Simulation summary

Compound	Space group	Case	Method	Remark	Result
rhombohedral Ti4C3O	R-3m, No. 166	neutral titanium vacancy (next to 3 C and 3 O), 32-atom simulation cell	GGA-PBEsol	-	mean density of states in a window of roughly ±0.4 eV centred on EF 0.216 states/eV per atom
tetragonal Al2AgTi	P4/mmm, No. 123	neutral titanium-on-silver antisite, 32-atom simulation cell	SCAN	-	mean density of states in a window of roughly ±0.4 eV centred on EF 0.548 states/eV per atom
φ-Al10Mn3	-	aluminum-site nickel (12-fold site), 1 out of 20	r²SCAN	-	mean density of states in a window of roughly ±0.4 eV centred on EF 0.448 states/eV per atom; spin polarisation near the Fermi level -26.55 %; net magnetic moment of the simulation cell (spin only) 14.02 Bohr magnetons; maximum site-projected spin moment 2.604 Bohr magnetons
cubic ordered Ta0.25Nb0.75C	Pm-3m, No. 221	neutral carbon vacancy (next to 6 Nb), 32-atom simulation cell	r²SCAN	-	mean density of states in a window of roughly ±0.4 eV centred on EF 0.356 states/eV per atom
ScCu5	F-43m	Ta substituting for Sc, 1 in 4	r2SCAN+rVV10	-	mean density of states in a window of roughly ±0.4 eV centred on EF 0.479 states/eV per atom
cubic Mn4CrW	F-43m, No. 216	-	r2SCAN+rVV10	-	mean density of states in a window of roughly ±0.4 eV centred on EF 1.266 states/eV per atom
rhombohedral Cr3Cu2SbS8	R-3m, No. 166	neutral native sulfur interstitial, 28-atom simulation cell	GAM	-	mean density of states in a window of roughly ±0.4 eV centred on EF 0.158 states/eV per atom; spin polarisation near the Fermi level 24.77 %; net magnetic moment of the simulation cell (spin only) 16.01 Bohr magnetons; maximum site-projected spin moment 3.126 Bohr magnetons
tetragonal Co2B	I4/mcm, No. 140	cobalt-site zirconium, 1 out of 16	GGA-PBEsol	-	mean density of states in a window of roughly ±0.4 eV centred on EF 0.972 states/eV per atom; spin polarisation near the Fermi level -40.50 %; net magnetic moment of the simulation cell (spin only) 11.19 Bohr magnetons; maximum site-projected spin moment 1.345 Bohr magnetons
tetragonal Ga2InCa5	I4/mcm, No. 140	-	GGA-PBEsol	-	mean density of states in a window of roughly ±0.4 eV centred on EF 0.841 states/eV per atom; Voigt–Reuss–Hill shear modulus 18.63 GPa; modulus of elasticity (Hill average) 46.91 GPa; C11 48.23 GPa; C12 28.30 GPa; C13 23.87 GPa
orthorhombic Mo6W5V	Immm, No. 71	-	HSE	-	mean density of states in a window of roughly ±0.4 eV centred on EF 0.362 states/eV per atom
tetragonal Pd4ScBa2Sb3	P-4m2, No. 115	antimony-site bismuth (5-fold site), dopant: Bi, 16.7%	r²SCAN	-	mean density of states in a window of roughly ±0.4 eV centred on EF 0.539 states/eV per atom
Ta3B2	P4/mbm	Cu substituting for Ta (12-fold site), 8.33% Cu	r2SCAN+SOC	-	mean density of states in a window of roughly ±0.4 eV centred on EF 0.307 states/eV per atom
trigonal Ag3Y3Si2Ge	P31m, No. 157	-	HSEsol	-	mean density of states in a window of roughly ±0.4 eV centred on EF 0.112 states/eV per atom
ScIrAu2	P4/mmm	-	GGA-PBEsol	-	mean density of states in a window of roughly ±0.4 eV centred on EF 0.188 states/eV per atom
triclinic Ti3Se	P1, No. 1	-	r2SCAN+D3(BJ)-ATM	-	mean density of states in a window of roughly ±0.4 eV centred on EF 0.768 states/eV per atom
tetragonal BiIn	P4/nmm, No. 129	indium-site scandium, 1 out of 16	HSE	-	mean density of states in a window of roughly ±0.4 eV centred on EF 0.293 states/eV per atom
monoclinic Pt3CaB	Pm, No. 6	-	r2SCAN+SOC	-	mean density of states in a window of roughly ±0.4 eV centred on EF 0.349 states/eV per atom
tetragonal Ni9MgGe2	P4/mmm, No. 123	neutral germanium vacancy, 48-atom simulation cell	r²SCAN	-	mean density of states in a window of roughly ±0.4 eV centred on EF 0.669 states/eV per atom; spin polarisation near the Fermi level -47.05 %; net magnetic moment of the simulation cell (spin only) 11.64 Bohr magnetons; maximum site-projected spin moment 0.529 Bohr magnetons
rhombohedral Te3As4	R-3m, No. 166	neutral arsenic vacancy (6-fold site), 49-atom simulation cell	r2SCAN+SOC	doubtful	mean density of states in a window of roughly ±0.4 eV centred on EF 0.278 states/eV per atom
Y2Pt4InGe3	C222	-	BEEF-vdW	-	mean density of states in a window of roughly ±0.4 eV centred on EF 0.538 states/eV per atom
tetragonal Mg2Si	P4/nmm, No. 129	-	GGA-PBEsol	doubtful	mean density of states in a window of roughly ±0.4 eV centred on EF 0.273 states/eV per atom
tetragonal Al2CuNb	P4/mmm, No. 123	copper-site cobalt, 1 out of 8	optB88-vdW	-	mean density of states in a window of roughly ±0.4 eV centred on EF 0.374 states/eV per atom; spin polarisation near the Fermi level -14.32 %; net magnetic moment of the simulation cell (spin only) 1.339 Bohr magnetons; maximum site-projected spin moment 1.008 Bohr magnetons
monoclinic FeRu5Sc6	C2/m, No. 12	ruthenium-site osmium (site 1 of 3), 1 out of 10	BEEF-vdW	-	mean density of states in a window of roughly ±0.4 eV centred on EF 0.857 states/eV per atom; spin polarisation near the Fermi level -27.87 %; net magnetic moment of the simulation cell (spin only) 4.626 Bohr magnetons; maximum site-projected spin moment 2.350 Bohr magnetons
tetragonal Ru9WTa2	P4/mmm, No. 123	neutral tantalum vacancy, 48-atom simulation cell	r2SCAN+SOC	-	mean density of states in a window of roughly ±0.4 eV centred on EF 1.058 states/eV per atom